Calculated properties

1. triclinic SrMoN₃ in P1, point defect Ge_N (site 4 of 6), 1 in 18: r²SCAN lattice constant a 3.666 Å, lattice constant b 6.440 Å, lattice constant c 6.858 Å, mean distance from the doped site to its nearest neighbour 2.303 Å, change in volume per atom 4.796 %